DFT results

Crystal & Symmetry & Case & Method & Remark & Result \\
\hline
densified amorphous SiO2 & - & one He atom, at one cell's bottleneck, in a ring of 8 Si and 8 O atoms, centred 1.91 Å from the nearest atom of the undisturbed glass, closest contact He to O 2.16 Å & r²SCAN on r²SCAN+rVV10 geometries & not checked against measurements; the glass is a bond-switching model & barrier to permeation (highest point of the easiest path through the glass, relative to the free gas) 0.56 eV; barrier to diffusion (highest point of the easiest path through the glass, relative to the lowest site) 0.56 eV \\
missing oxygen atom in amorphous In-Ga oxide with an In-to-Ga atomic ratio of 2:1 & - & realization no. 2 of the 180-atom cell & HSE06 (relaxed in HSE06) + transition-state theory with r²SCAN prefactors & a learned potential made the glass; not checked against measurements; the highest saddle's energy is only estimated & activation energy of the defect's diffusivity (charge +2, 100 to 400 °C) 1.31 eV; log10 of the diffusivity's Arrhenius prefactor in cm²/s (charge +2, 100 to 400 °C) -0.6 \\
gas-phase dissociation WF6(NMe3) → WF5(NMe3) + F & - & - & B2GP-PLYP-D3(BJ)//ωB97X-D3(BJ) & not checked against measurements & bond dissociation energy at 0 K 3.74 eV \\
the reaction Al(CH3)2* → Al(CH3)* + CH3* on Mo(111) & - & - & optB88-vdW//rev-vdW-DF2 & the same calculation in rev-vdW-DF2 missed its lab check & activation barrier from the adsorbed reactant 0.39 eV \\
GaN:Ti with compensating cation vacancies, layered hexagonal with the layers fixed flat, cation-site fractions 18.8% Ti and 6.25% vacant & - & zero stress, one Ga36Ti9N48 special quasirandom structure (SQS) & r2SCAN & not checked against measurements & energy relative to the wurtzite phase 284.2 meV per formula unit \\
low-density amorphous InGaZnO4 (mass density 5.24 g/cm³) containing an H_i defect & - & simulation cell of 168 atoms, sample ID 3, Fermi level at the conduction band bottom, energies vs. ½H2 & r2SCAN & a learned potential made the glass; not checked against measurements & formation energy at the most stable site (charge +1) -1.27 eV; formation energy at the most stable site (charge -1, counting only the hydride at -1) 0.39 eV; formation energy at the most stable site (charge -1, as a hydroxyl beside two trapped electrons) -0.41 eV \\
a-Al2O3 functionalized with OH at 7.2 groups/nm² & - & Cl atom (in CH3Cl2Si; bonded to Si; one of 2 alike) of reacted SiMeCl3 (split into CH3Cl2Si (on O) and Cl (with no bond to the surface)), adsorbate coverage of 0.90 per nm² & PBEsol ΔSCF on r²SCAN+rVV10 geometries & its lab check passed, but had no case like this; one small patch, and a learned potential made the glass; the surface is metastable, as it has a lower form; other products may be lower & core-level Cl 2p3/2 binding energy (from the vacuum level of the adsorbate-free surface, calibrated to one measured line) 205.00 eV \\
free-standing (111) slab of polar orthorhombic (Pca21) HfO2 with 6 cation layers & - & polar axis [001], (1×2) surface cell of 90 Å² with 2 × (OH⁻ adsorbed on the P+ surface, H⁺ on the P− surface) & r²SCAN on r²SCAN+rVV10 geometries & not checked against measurements; sensitive to the arrangement of H & vacuum level at the polarization's positive face minus that at its negative face 0.37 eV \\
AlSc & Pm-3m & Cl bound to the Sc vacancy, Cl adjacent to 1 Al and 4 Sc, one Al_Sc antisite formed by Al vacating its own site, E_f(vacancy) included, reference states: Cl2 gas for Cl, the pure element for removed Sc & PBEsol on rescaled r²SCAN geometries & not checked against measurements & solution energy (without zero-point energy) 0.96 eV; solution energy (with zero-point energy from r2SCAN) 0.99 eV \\
clean (111) surface of copper & - & reaction HfCp(NMe2)3 → Hf(C5H5)(NMe2)2* + NMe2* (HfCp(NMe2)3 = (cyclopentadienyl)tris(dimethylamido)hafnium) at a full inhibitor layer of 1-hexyne (bound by BuCCH → C6H9* + ½ H2; 6.1 per nm²), less one molecule per cell,, cell footprint 1.48 nm², gas pressure set to 10 Pa & transition-state theory on optB88-vdW//r²SCAN+rVV10 & not checked against measurements; a surface atom is drawn up, over an unknown barrier; from a constrained structure, not a true saddle; the final products' energy is unknown; with estimated vibrations & log10 of the net rate per site in s⁻¹, ignoring competing reactions (150 °C) -48.0; log10 of the net rate per site in s⁻¹, ignoring competing reactions (250 °C) -39.9; log10 of the net rate per site in s⁻¹, ignoring competing reactions (350 °C) -34.4 \\
Au & Fm-3m & Au-site Pd at the (111) ISF, vs. its position in the bulk host & r²SCAN (VASP) & not checked against measurements & site energy (1.2 Å from the fault's middle, in hexagonal stacking) 0.059 eV; site energy (3.6 Å from the fault's middle, in cubic stacking) 0.024 eV; site energy (6.0 Å from the fault's middle, in cubic stacking) 0.005 eV; site energy (10.7 Å from the fault's middle, in cubic stacking) 0.000 eV \\
manganese-containing Σ = 5 (001) twist boundary in face-centred cubic Rh & - & replacing Rh, 2.77 solute atoms per nm² & LDA + Landauer transport & the same calculation in r2SCAN missed its lab check on pure metals' clean boundaries; what a magnetic solute adds depends strongly on the functional; may not be converged & specific resistance of one spin channel alone (spin up) 0.933 fΩ m²; specific resistance of one spin channel alone (spin down) 1.07 fΩ m² \\
AlN(0001) with 0.75 ML NH2 + 0.25 ML NH3 on the surface Al atoms & - & reaction N-H* + HfCpCl3 → N-HfCl3* + CpH (HfCpCl3 = trichloro(cyclopentadienyl)hafnium), cell footprint 1.00 nm² & optB88-vdW//r²SCAN+rVV10 & r2SCAN+rVV10 missed its lab check on barriers; the polar slab has an unscreened field; the saddle may be that of another motion & activation barrier (from the adsorbed state) 1.48 eV; transition-state energy (relative to the separated reactants) 0.72 eV \\
CsCl-type IrAl(110) roughened by a half-monolayer strip of its own atoms between two straight steps & - & distance between step edges ≈ 12.7 Å, surface repeat unit of 76 Å² & r2SCAN & not checked against measurements & fraction of reflected electrons that keep their in-plane wavevector 0.76; fraction of electrons reflected into another band 0.07 \\
Si & - & interstitial hydrogen atom next to an interstitial oxygen atom, ground-state configuration in each charge state & DD-r²SCAN & - & lowest principal value of the elastic dipole (positive if it expands the crystal) (charge -1, Fermi level at the valence band top) 4.2 eV; middle principal value of the elastic dipole (positive if it expands the crystal) (charge -1, Fermi level at the valence band top) 4.2 eV; highest principal value of the elastic dipole (positive if it expands the crystal) (charge -1, Fermi level at the valence band top) 13.5 eV \\
H-covered Ru(0001) (1 ML, fcc sites) & - & reaction BuSH → SH* + C4H9* (BuSH = butanethiol), cell footprint 1.01 nm² & r²SCAN+rVV10 & not checked against measurements & reaction energy (from the separated reactants to the adsorbed products, with the surface annealed) -0.05 eV \\
Al3Sc & Pm-3m & free-standing 0.61 nm diameter [111] nanowire, 12 atoms per repeat, as Al9Sc3, 300 K, current along the wire & r2SCAN & not checked against measurements; magnetic here, unlike the bulk, perhaps spuriously; functionals differ widely on its moments; another spin state competes & ballistic conductance 1.56 G₀; ballistic conductance per cross-sectional area 0.419 ×10¹⁵ S/m²; ratio to the bulk's ballistic conductance per area 0.768; ratio to the bulk's conductivity (at the same constant relaxation time) 0.441; share of the ballistic conductance in the majority spin channel 35 % \\
gas-phase dissociation Ta(NEt)I3 → TaI3 + NEt & - & - & ωB97M-V//ωB97X-D3(BJ) & not checked against measurements; a ground state's spin is unsure & bond dissociation energy at 0 K 6.16 eV \\
isolated neutral Br–Rb atom pair & - & vs. Ecm, classical scattering on the repulsive part of V(r), lowest state found & scalar-relativistic Hartree-Fock & not checked against measurements & momentum-transfer cross section (at 100 eV) 5.06 Å²; momentum-transfer cross section (at 300 eV) 2.94 Å²; momentum-transfer cross section (at 1000 eV) 1.50 Å²; momentum-transfer cross section (at 3000 eV) 0.789 Å² \\
AlCl3 on monoclinic ZrO2(001) after fluorination to 7.5 bridging F per square nanometre & - & coverage 0.93 × 10¹⁴ cm⁻², molecular state & r²SCAN+rVV10 & not checked against measurements; counts from the monomer, though the vapour can be largely dimers & adsorption energy (negative if bound) -2.31 eV \\
O adatom on clean In0.5Ga0.5As(110) & - & 0.69 adsorbates per nm² & r²SCAN+rVV10 & this method missed its lab check; the alloy is an ordered stand-in; a bond of the surface opens & adsorption energy (negative if bound) -4.53 eV; adsorption energy (against half a free O2 molecule) -1.70 eV \\
the gas-phase reaction SiMe3(OMe) + NH3 → SiMe3(NH2) + MeOH & - & - & CCSD(T)//PBE0-D3(BJ) & not checked against measurements; the barrier from the reactants' complex may be much higher & activation enthalpy at 298 K (one step, from separated reactants) 147.9 kJ/mol \\
wurtzite-structure AlN containing 16.7 at.% magnesium and 16.7 at.% zirconium relative to total cations & - & (0001) growth plane, -2% biaxial strain, disorder represented by a single quasi-random Al32Mg8Zr8N48 supercell & PBEsol & not checked against measurements & longitudinal sound speed along c at open circuit 8.79 km/s \\
B3-type GaN with Yb at 8.33% cation-site occupancy & - & zero stress, one Ga44Yb4N48 special quasirandom structure (SQS) & LDA & not checked against measurements & energy relative to the wurtzite phase 20.7 meV per formula unit \\